First-principles data

We ran r2SCAN on r2SCAN+rVV10 geometries on a surface Al atom (bonded to 3 N and F; 1.8 Å below the adsorbate-free surface's top heavy atom) beside intact adsorbed EtSH on AlN(0001) slab with three F adatoms per four first-layer Al atoms (adsorbed at an areal density of 1.00/nm²) (remark: the slab has an unscreened polarization field; a bond of the surface opens) and found that its ground-state Bader charge of Al is 2.42 e and its Bader charge on Al in the core-hole state, including the charge of the hole is 2.69 e.
We ran r²SCAN on a chlorine-on-oxygen substitution next to an yttrium-on-aluminum substitution in alpha-Al<sub>2</sub>O<sub>3</sub> (charge state +1) and found that its QTAIM charge of a single Al atom 3.1 Å away from the defect centre is 2.49 e, its mean Bader charge on 2 O atoms at 3.4 Å from the defect centre is -1.67 e, its QTAIM charge of a single O atom 3.5 Å away from the defect centre is -1.66 e, its QTAIM charge of a single O atom 3.7 Å away from the defect centre is -1.67 e, its QTAIM charge of a single O atom 3.8 Å away from the defect centre is -1.67 e and its QTAIM charge of a single O atom 3.9 Å away from the defect centre is -1.67 e.
When an Al atom (bonded to C and 2 Cl, and to 3 Ru of the surface) of intact adsorbed AlMeCl2 on bare Ru(0001) (coverage 0.99 per nm²) is calculated with r2SCAN on r2SCAN+rVV10 geometries (remark: at best metastable, as a reacted form is lower), the ground-state Bader charge of Al is 2.14 e, the Bader charge on Al in the core-hole state, including the charge of the hole is 1.58 e and the increase in the adsorbate's Bader electron population with the core hole (an overestimate of the charge transfer) is 1.27.
When an Al atom (in C4H10AlO; bonded to O and C, and to 3 Cu of the surface) of the adsorbed product of the step AlMe2(OiPr) → AlMe(OiPr)* + Me* on adsorbate-free Cu (111) facet (adsorbed at an areal density of 1.14/nm²) is calculated with r2SCAN on r2SCAN+rVV10 geometries (remark: the product may have lower forms), the ground-state Bader charge of Al is 2.04 e, the Bader charge on Al in the core-hole state, including the charge of the hole is 1.38 e and the increase in the adsorbate's Bader electron population with the core hole (an overestimate of the charge transfer) is 1.48.
We ran r²SCAN on an aluminum-on-zirconium substitution next to a gallium-on-hafnium substitution in ordered Hf<sub>0.5</sub>Zr<sub>0.5</sub>O<sub>2</sub> [Pc] (polar orthorhombic phase, Hf and Zr in alternate (001) planes, charge -2, atom: Al with 6 O at 1.87 to 2.09 Å, part of the defect) and found that its ground-state Bader charge of Al is 2.53 e.
We ran r2SCAN on r2SCAN+rVV10 geometries on a surface Al atom (bonded to H and 9 Al; 0.2 Å above the adsorbate-free surface's top heavy atom) beside the adsorbed product of the step NH2* → NH* + H* (earlier: NH2 is adsorbed alone) on adsorbate-free Al (111) facet (adsorbed at an areal density of 0.91/nm²) (remark: the product may have lower forms) and found that its ground-state Bader charge of Al is 0.77 e and its Bader charge on Al in the core-hole state, including the charge of the hole is -0.62 e.
We ran r²SCAN on an added Al atom in Mo<sub>2</sub>N [I4<sub>1</sub>/amd] (having replaced one N by kick-out, that N pushed off its site) and found that its Bader charge on Al is 1.35 e, its local magnetic moment on Al is 0 Bohr magnetons, its relaxation volume ΔV<sub>rel</sub> is 18.3 Å³, its minimum Al-Mo distance is 2.28 angstrom and its minimum Al-N distance is 2.64 angstrom.